Computed values

compound & symmetry & case & functional & ΔE_sub [eV] \\
\hline
Rb2CdSnCl6 & R-3 & Ba substituting for Rb, 1 in 8 & MACE-MPA-0+D3(BJ) (machine-learned potential) & -1.89 \\